First-principles data

When a neutral Zr_Pt center in Zr3Ti2Pt3 (P6_3/mcm, No. 193) (relative to the pure elements, supercell of 32 atoms) is calculated with hybrid DFT (HSE06) (remark: doubtful: it includes the strain energy of another functional's geometry), the defect formation enthalpy ΔH_f is 3.92 eV.
When a neutral Sn_Se center (site 2 of 3) in Hf3SnSe8 (P2/m, No. 10) (24-atom simulation cell) is calculated with r²SCAN+D3(BJ), the computed largest energy gap near the Fermi level is 0.489 eV and the computed gap between the highest occupied and lowest unoccupied levels is 0.489 eV.